[DFT (r2SCAN)] interstitial O atom at the coincidence interface formed by the RuAl(110) and Ti(0001) surfaces, solute coverage 1 atom per 1.26 nm², 10:18 coincidence cell, 5.3° rotation, Ti strained -2.2% and -4.2% (remark: this method missed its lab check; an idealized interface, with no sites tried inside the Ti; a lower, rearranged form isn't counted; the conductor would break within itself first): change in Griffith work of interfacial separation per solute atom (Rice-Wang, negative if embrittling), solute on the RuAl fracture surface = 1.25 eV, solute effect on work of separation, ΔW_sep per unit area, solute on the RuAl cleavage surface = 0.16 J m-2
[RPBE] S at the Σ3 (112)[1-10] symmetric tilt grain boundary in fcc Ir, one solute atom per 0.72 nm² (remark: only its sign in r2SCAN was checked against measurements): Rice-Wang embrittlement energy per solute atom, signed negative for embrittlers and positive for cohesion enhancers, solute at its lowest-energy site on either fracture surface = -3.71 eV
[DFT (PBEsol)] Si at the Σ13 (431)[-111] symmetric tilt grain boundary in bcc Mo, one solute atom per 1.01 nm² (remark: only its sign in r2SCAN was checked against measurements): Rice-Wang embrittlement energy per solute atom, signed negative for embrittlers and positive for cohesion enhancers, solute at its lowest-energy site on either fracture surface = -0.72 eV
[DFT (r2SCAN)] Cl at the coincidence interface of Mo(001) with TiN(001), one solute atom per 0.79 nm², matched at 8:9 surface cells, rotated by 45°, TiN strained by -0.7% and -0.7% (remark: this method missed its lab check; an idealized interface, with no sites tried inside the TiN): change in Griffith work of interfacial separation per solute atom (Rice-Wang, negative if embrittling), solute on the TiN fracture surface = -2.62 eV, solute effect on work of separation, ΔW_sep per unit area, solute on the TiN cleavage surface = -0.53 J m-2
[DFT (r2SCAN)] C_Si substitutional defect at the Σ11 (113) symmetric [1-10]-tilt grain boundary in fluorite NiSi2, area per solute atom of 0.72 nm² (remark: not checked against measurements): Rice-Wang embrittlement energy per solute atom, signed negative for embrittlers and positive for cohesion enhancers, solute at its lowest-energy site on either fracture surface = 0.77 eV, ΔW_sep (solute at its lowest-energy fracture-surface site) = 0.17 J m-2, ΔE_seg,surf vs substitutional site in bulk NiSi2, most stable site on either fracture surface, negative if bound = -1.13 eV
[RPBE] P substituting for Al at the Σ7 (321)[-111] symmetric tilt grain boundary in CsCl-type RuAl, area per solute atom of 1.00 nm² (remark: not checked against measurements): Rice-Wang embrittlement energy per solute atom, signed negative for embrittlers and positive for cohesion enhancers, solute at its lowest-energy site on either fracture surface = -0.31 eV
[RPBE] O at the Ir(111)/TiN(111) coincidence interface with N-terminated TiN, one impurity atom per 1.02 nm², near-coincidence match of 16:13 surface cells, in-plane rotation 13.9°, misfit accommodated by straining TiN 0.8% and 0.8% (remark: the same calculation in r2SCAN missed its lab check; an idealized interface, with no sites tried inside the TiN): change in Griffith work of interfacial separation per solute atom (Rice-Wang, negative if embrittling), solute on the TiN fracture surface = -0.99 eV
[DFT (r2SCAN)] Cu at the coincidence boundary between Ru (0001) and 3C-SiC (111) terminated by Si, one impurity atom per 0.76 nm², near-coincidence match of 4:3 surface cells, in-plane rotation 30°, misfit accommodated by straining SiC 1.4% and 1.4% (remark: this method missed its lab check; an idealized interface, with no sites tried inside the SiC; includes a transfer of charge that parted faces wouldn't have): change in Griffith work of interfacial separation per solute atom (Rice-Wang, negative if embrittling), solute on the SiC fracture surface = 0.18 eV, solute effect on work of separation, ΔW_sep per unit area, solute on the SiC cleavage surface = 0.04 J m-2
[RPBE] Ni at the Σ3 (111)[1-10] symmetric tilt grain boundary in fcc Cu, one solute atom per 0.66 nm² (remark: only its sign in r2SCAN was checked against measurements): Rice-Wang embrittlement energy per solute atom, signed negative for embrittlers and positive for cohesion enhancers, solute at its lowest-energy site on either fracture surface = 0.02 eV
[DFT (PBEsol)] Ti at the Cu(111)/Ti-terminated TiN(111) coincidence interface, one impurity atom per 0.66 nm², near-coincidence match of 4:3 surface cells, in-plane rotation 30°, misfit accommodated by straining TiN -2.4% and -2.4% (remark: the same calculation in r2SCAN missed its lab check; an idealized interface, with no sites tried inside the TiN; the conductor would break within itself first): change in Griffith work of interfacial separation per solute atom (Rice-Wang, negative if embrittling), solute on the TiN fracture surface = 1.04 eV
[DFT (PBEsol)] phosphorus at the coincidence interface of rhodium (111) with silicon-terminated 3C-SiC(111), one impurity atom per 0.75 nm², near-coincidence match of 4:3 surface cells, in-plane rotation 30°, misfit accommodated by straining SiC 0.7% and 0.7% (remark: the same calculation in r2SCAN missed its lab check; an idealized interface, with no sites tried inside the SiC; the conductor would break within itself first; includes a transfer of charge that parted faces wouldn't have): change in Griffith work of interfacial separation per solute atom (Rice-Wang, negative if embrittling), solute on the SiC fracture surface = -1.43 eV
[DFT (r2SCAN)] Ag substituting for Al at the Σ5 (210)[001] symmetric tilt grain boundary in L1_2-Al3Sc, area per solute atom of 1.12 nm² (remark: not checked against measurements): change in ideal work of separation per segregant atom, Rice-Wang thermodynamic model, segregant remaining at its as-fractured site (negative if embrittling) = 0.73 eV, change in ideal work of separation per area, solute remaining where cleavage leaves it = 0.10 J m-2, surface segregation energy from a substitutional site in bulk Al3Sc, solute left at its as-cleaved site (negative if bound) = 0.14 eV
[rev-vdW-DF2] Mg at the coincidence interface of Cu(111) with two sheets of graphene, 0.66 nm² per solute atom, 12:13 coincidence of surface unit cells, 16.1° in-plane rotation, strain in graphene of -1.5% and -1.5% (remark: the same calculation in r2SCAN missed its lab check; an idealized interface, with no sites tried inside the graphene): change in ideal cleavage energy per impurity atom with the impurity staying on graphene (Rice–Wang, negative if weakening) = 1.82 eV
[RPBE] carbon substituted for silicon at the coincidence interface joining the silicon-terminated (111) faces of CoSi2 and 3C-SiC, one impurity atom per 1.10 nm², near-coincidence match of 9:13 surface cells, in-plane rotation 13.9°, misfit accommodated by straining SiC 1.5% and 1.5% (remark: the same calculation in r2SCAN missed its lab check; an idealized interface, with no sites tried inside the SiC): change in Griffith work of interfacial separation per solute atom (Rice-Wang, negative if embrittling), solute on the CoSi2 fracture surface = 0.75 eV
[DFT (PBEsol)] Ti atom at the [1-100]-axis symmetric tilt grain boundary on the (11-21) plane of hcp Ru, area per solute atom of 0.84 nm² (remark: only its sign in r2SCAN was checked against measurements): Rice-Wang embrittlement energy per solute atom, signed negative for embrittlers and positive for cohesion enhancers, solute at its lowest-energy site on either fracture surface = -0.59 eV
[RPBE] Mo at the coincidence interface of Ru(0001) with Al-terminated α-Al2O3(0001), one solute atom per 0.76 nm², matched at 3:1 surface cells, rotated by 30°, Al2O3 strained by -1.6% and -1.6% (remark: the same calculation in r2SCAN missed its lab check; an idealized interface, with no sites tried inside the Al2O3; the cell's two interfaces act on each other across the thin layer): Rice-Wang ΔW_sep per solute, solute retained on the cleaved Ru surface (< 0 embrittling) = 0.02 eV
[DFT (PBEsol)] H at the coincidence-site interface formed by Rh(111) and wurtzite-type AlN(000-1) with N termination, one impurity atom per 0.75 nm², near-coincidence match of 4:3 surface cells, in-plane rotation 30°, misfit accommodated by straining AlN -0.1% and -0.1% (remark: the same calculation in r2SCAN missed its lab check; an idealized interface, with no sites tried inside the AlN; includes a transfer of charge that parted faces wouldn't have): change in Griffith work of interfacial separation per solute atom (Rice-Wang, negative if embrittling), solute on the AlN fracture surface = -2.96 eV
[RPBE] Al_Mo at the (211) twin boundary in C11b MoSi2, area per solute atom of 0.85 nm² (remark: not checked against measurements): Rice-Wang embrittlement energy per solute atom, signed negative for embrittlers and positive for cohesion enhancers, solute at its lowest-energy site on either fracture surface = -1.62 eV
[DFT (PBEsol)] S substituting for Co at the Σ9 (221)[1-10] symmetric tilt grain boundary in fluorite CoSi2, one solute atom per 1.27 nm² (remark: not checked against measurements): change in ideal work of separation per segregant atom, Rice-Wang thermodynamic model, segregant remaining at its as-fractured site (negative if embrittling) = -2.20 eV
[RPBE] Cu substituting for Co at the coincidence interface of Si-terminated CoSi2(111) with N-terminated WC-type TaN(0001), one impurity atom per 0.86 nm², near-coincidence match of 7:12 surface cells, in-plane rotation 10.9°, misfit accommodated by straining TaN -2.2% and -2.2% (remark: the same calculation in r2SCAN missed its lab check; an idealized interface, with no sites tried inside the TaN; a lower structure may exist; the clean interface may be only metastable; the conductor would break within itself first; the fracture surfaces are metastable): change in Griffith work of interfacial separation per solute atom (Rice-Wang, negative if embrittling), solute on the CoSi2 fracture surface = -0.25 eV
[DFT (r2SCAN)] Si substituting for Al at the metastable form of the Σ5 (310)[001] symmetric tilt grain boundary in θ-CuAl2, one solute atom per 0.91 nm² (remark: not checked against measurements): change in ideal work of separation per segregant atom, Rice-Wang thermodynamic model, segregant remaining at its as-fractured site (negative if embrittling) = 0.25 eV, change in ideal work of separation per area, solute remaining where cleavage leaves it = 0.04 J m-2, surface segregation energy from a substitutional site in bulk CuAl2, solute left at its as-cleaved site (negative if bound) = -0.18 eV
[RPBE] Nb at the coincidence interface of Mo(110) with bcc Ta(110), one solute atom per 0.63 nm², matched at 9:8 surface cells, rotated by 19.5°, Ta strained by 1.1% and 1.1% (remark: the same calculation in r2SCAN missed its lab check; an idealized interface, with no sites tried inside the Ta; an atom of the conductor has entered the other material): Rice-Wang ΔW_sep per solute, solute retained on the cleaved Mo surface (< 0 embrittling) = -0.22 eV
[RPBE] B segregated at the Σ5 (210)[001] symmetric tilt grain boundary in fcc Rh, area per solute atom of 0.81 nm² (remark: only its sign in r2SCAN was checked against measurements): Rice-Wang embrittlement energy per solute atom, signed negative for embrittlers and positive for cohesion enhancers, solute at its lowest-energy site on either fracture surface = 0.27 eV
[DFT (PBEsol)] Cl substituting for Si at the coincidence interface of tetragonal MoSi2(110) with β-Si3N4(0001), one impurity atom per 0.53 nm², near-coincidence match of 3:1 surface cells, in-plane rotation 29.9°, misfit accommodated by straining Si3N4 3.1% and 2.8% (remark: the same calculation in r2SCAN missed its lab check; an idealized interface, with no sites tried inside the Si3N4; the fracture surfaces are metastable): change in Griffith work of interfacial separation per solute atom (Rice-Wang, negative if embrittling), solute on the MoSi2 fracture surface = -1.21 eV
[DFT (r2SCAN)] N at the coincidence interface of Mo(110) with N-terminated WC-type TaN(0001), one impurity atom per 1.05 nm², near-coincidence match of 15:14 surface cells, in-plane rotation 0.4°, misfit accommodated by straining TaN 1.4% and -0.7% (remark: this method missed its lab check; an idealized interface, with no sites tried inside the TaN; the fracture surfaces are metastable): change in Griffith work of interfacial separation per solute atom (Rice-Wang, negative if embrittling), solute on the TaN fracture surface = 2.52 eV, solute effect on work of separation, ΔW_sep per unit area, solute on the TaN cleavage surface = 0.38 J m-2
[DFT (PBEsol)] interstitial N at the coincidence interface of RuAl(110) with N-terminated TiN(111), one impurity atom per 1.64 nm², near-coincidence match of 13:21 surface cells, in-plane rotation 11.3°, misfit accommodated by straining TiN 1.7% and -1.2% (remark: the same calculation in r2SCAN missed its lab check; an idealized interface, with no sites tried inside the TiN): change in Griffith work of interfacial separation per solute atom (Rice-Wang, negative if embrittling), solute on the RuAl fracture surface = -1.21 eV
[DFT (PBEsol)] Cl_Si substitutional defect at the coincidence-site interface of tetragonal-phase WSi2(110) and N-terminated TiN(111), one impurity atom per 0.71 nm², near-coincidence match of 4:9 surface cells, in-plane rotation 0.2°, misfit accommodated by straining TiN 1.2% and 0.4% (remark: the same calculation in r2SCAN missed its lab check; an idealized interface, with no sites tried inside the TiN): change in Griffith work of interfacial separation per solute atom (Rice-Wang, negative if embrittling), solute on the WSi2 fracture surface = -3.64 eV
[DFT (r2SCAN)] Tl segregated at the Σ9 (221)[1-10] symmetric tilt grain boundary in fcc Au, area per solute atom of 0.77 nm² (remark: only its sign was checked against measurements): Rice-Wang embrittlement energy per solute atom, signed negative for embrittlers and positive for cohesion enhancers, solute at its lowest-energy site on either fracture surface = -0.89 eV, ΔW_sep (solute at its lowest-energy fracture-surface site) = -0.19 J m-2
[DFT (PBEsol)] S substituting for Si at the coincidence interface of C54 TiSi2(001) with Ti-terminated TiN(111), solute coverage of one atom per 1.38 nm², surface unit cells matched 7:19, relative rotation 4.2°, -3.1% and -3.6% strain on TiN, a < b < c setting (remark: the same calculation in r2SCAN missed its lab check; an idealized interface, with no sites tried inside the TiN; the host has moments that may be an artifact; the interface was relaxed in a higher electronic state; the conductor would break within itself first): change in Griffith work of interfacial separation per solute atom (Rice-Wang, negative if embrittling), solute on the TiN fracture surface = -1.12 eV
[DFT (PBEsol)] Cu dopant at the coincidence-matched Ru(0001)–Ti(0001) heterointerface, solute coverage 1 atom per 1.01 nm², 16:13 coincidence cell, 13.9° rotation, Ti strained 2.2% and 2.2% (remark: the same calculation in r2SCAN missed its lab check; an idealized interface, with no sites tried inside the Ti; the conductor would break within itself first): Rice-Wang ΔW_sep per solute, solute retained on the cleaved Ti surface (< 0 embrittling) = -0.19 eV
[RPBE] Cl→Al substitution (Cl in place of Al) at the Σ3 (112)[1-10] symmetric tilt GB in CsCl-structure NiAl, area per solute atom of 0.80 nm² (remark: not checked against measurements): Rice-Wang embrittlement energy per solute atom, signed negative for embrittlers and positive for cohesion enhancers, solute at its lowest-energy site on either fracture surface = -4.46 eV
[DFT (r2SCAN)] H interstitial at the Σ3 (111)[1-10] symmetric tilt grain boundary in CsCl-type IrAl, area per solute atom of 0.62 nm² (remark: not checked against measurements; the fracture surfaces are metastable): Rice-Wang embrittlement energy per solute atom, signed negative for embrittlers and positive for cohesion enhancers, solute at its lowest-energy site on either fracture surface = -1.04 eV, ΔW_sep (solute at its lowest-energy fracture-surface site) = -0.27 J m-2, FS segregation energy of the solute from an interstitial site in bulk IrAl, minimum-energy site on either fracture surface (negative = bound) = -2.66 eV